Crystal; Symmetry; Case; Theory; Remark; Result
ordered HfSi0.25Ge0.75; Pm-3m; -; PET-OMAD-S (machine-learned potential); -; volume 19 Å^3/atom
Ta5Pd; P-1; -; rVV10; -; calculated electronic band gap 0.0 eV
MgScHf; P4/nmm; -; GGA-PBEsol; -; formation energy per atom 0.0 eV/atom
Ca2HgBr6; C2/m; neutral Ca vacancy defect, periodic cell with 27 atoms; HSE06+D3(BJ); -; "calculated largest Eg near the Fermi energy 1.861 eV; calculated ε(lowest unoccupied) − ε(highest occupied) 1.325 eV; net spin magnetic moment per cell 2 μB; maximum local spin moment 0.423 μB"
3C-GaP; -; Cl replacing P, sublattice concentration 1/16; HSE; doubtful: it includes the strain energy of another functional's geometry; substitutional energy 2.8 eV
Ca2Cu2Ga; C2/c; (100) surface, 13.7 Å film; GGA-PBEsol; -; electronic DOS in a window of about ±0.2 eV centered on the Fermi energy 0.531 states/eV per atom
NbMoNi2Al4; P-4m2; neutral Ni on the Al site (next to 4 Al, 4 Nb and 4 Ni), periodic cell with 32 atoms; r²SCAN+rVV10; -; electronic DOS in a window of about ±0.4 eV centered on the Fermi energy 0.761 states/eV per atom
Fe4RhPt; F-43m; neutral Fe on the Rh site, periodic cell with 24 atoms; HISS; -; maximum local spin moment 3.422 μB
CuAg5ZnO8; Immm; -; r²SCAN; -; "electronic DOS in a window of about ±0.4 eV centered on the Fermi energy 0.458 states/eV per atom; mixing energy relative to Cu6ZnO8 and Ag6ZnO8 in the Fm-3m structure -2.152 meV per atom"
ordered Ga0.875Al0.125P0.375As0.625; Cm; S replacing As (site 4 of 5), sublattice concentration 1/10; HSE; doubtful: it includes the strain energy of another functional's geometry; substitutional energy 0.8 eV
KLiPdCl6; P312; (11-20) surface, 9.4 Å film; optB88-vdW; -; calculated minimum direct band gap 0.390 eV
CoPd2; I4/mmm; -; r²SCAN+rVV10; -; calculated electronic band gap 0.0 eV